DFT results

DFT (PBEsol) gives monoclinic HgCdTl₄Te₄ (P2/m) (remark: doubtful) an extinction coefficient at 589 nm of 2.409.